Task: estimate the PBEsol result for the band of the umbrella of SiH3 bonded to C (one mode per cell) at the reacting site after the step Si2H6(g) → SiH3* + SiH3* (at the two atoms of one dimer (bare Si and bare C)) on (2×1) Si(001) with H termination everywhere else (2.4 nm² cell) (remark: the product may have lower forms).
Answer: harmonic vibrational frequency 871 1/cm

Q: What does r2SCAN+rVV10 give for the band of the rock of CH3 bonded to Si (the 3rd highest in wavenumber of 3 such; one mode per cell) at the reacting site after the step O-H* + SiMe3Cl → O-SiMe3* + HCl on hydroxylated monoclinic HfO₂(1̄11) slab carrying 2.3 bridging and 2.3 terminal OH groups per square nanometer (1.3 nm² cell) (remark: such values missed their lab check in r2SCAN+rVV10; the product may have lower forms)?
A: The harmonic vibrational frequency is 671 1/cm and the harmonic band position after H → D exchange is 504 1/cm.

Task: estimate the r2SCAN result for a B-for-Ga substitution next to interstitial Ga in wurtzite gallium mononitride (charge 0, Cs symmetry, local vibrational mode: the 4th highest of 4, in a phonon gap) (remark: its lab check passed, but had no case like this).
Answer: harmonic frequency 366 1/cm and harmonic LVM frequency for ¹⁰B instead of ¹¹B at the defect B site 379 1/cm

Q: What does r2SCAN+rVV10 give for the band of the symmetric C-H stretch of CH3 bonded to O (2 modes per cell) at the reacting site after the step O-Hf(OMe)3* + H2S → O-Hf(OMe)2(SH)* + MeOH (earlier: Hf(OMe)4 monomer binds at O-H and loses OMe as MeOH) on α-cristobalite SiO₂(101) with a single-silanol density of 4.9 nm⁻² (1.6 nm² cell) (remark: such values missed their lab check in r2SCAN+rVV10; the product may have lower forms)?
A: The intensity-weighted ⟨ν̃_harm⟩ is 2988 1/cm, the Morse estimate of the anharmonic vibrational wave number is 2856 1/cm and the harmonic band position after H → D exchange is 2138 1/cm.

Task: estimate the rev-vdW-DF2 result for the band of the O-H stretch of OH bonded to three Ti (3 modes per cell) at the reacting site before the step O-H* + MoO2Cl2 → O-MoO2Cl* + HCl on TiN(111) capped by a complete O layer occupying the sites the next N layer would take, one O in three bearing H (0.9 nm² cell) (remark: such values missed their lab check in r2SCAN+rVV10; an idealized termination).
Answer: intensity-weighted ⟨ν̃_harm⟩ 3647 1/cm

Q: What does r2SCAN+rVV10 give for the band of the twist of CH2 bonded to C and three Ru (mixed with the rock of CH3 bonded to C; one mode per cell) at the reacting site before the step Et* → CH2=CH2* + H* (earlier: Et is adsorbed alone) on clean (0001) surface of ruthenium (1.0 nm² cell) (remark: such values missed their lab check in r2SCAN+rVV10)?
A: The harmonic vibrational frequency is 1346 1/cm and the harmonic band position after H → D exchange is 998 1/cm.

Q: What does rev-vdW-DF2 give for the band of the bend of OH bonded to two Al (the 3rd highest in wavenumber of 3 such; one mode per cell) at the reacting site before the step O-H* + SiPh(OMe)3 → O-SiPh(OMe)2* + MeOH on α-Al₂O₃(0001) (hydroxylated, bridging OH: 15.3 nm⁻²) (1.4 nm² cell) (remark: such values missed their lab check in r2SCAN+rVV10; less sure, as it couples to atoms that were held)?
A: The harmonic vibrational frequency is 749 1/cm.

Q: What does r2SCAN+rVV10 give for the band of the Zn-O stretch of O bonded to Hf and Zn (mixed with the Zn-O stretch of OH bonded to Hf and Zn; one mode per cell) at the reacting site after the step O-H* + HfCl4 → O-HfCl3* + HCl on hydroxylated (0001) surface of wurtzite ZnO with 5.6 bridging OH groups per nm² (1.1 nm² cell) (remark: such values missed their lab check in r2SCAN+rVV10; the slab has an unscreened polarization field; the product may have lower forms)?
A: The harmonic vibrational frequency is 461 1/cm and the harmonic band position after H → D exchange is 457 1/cm.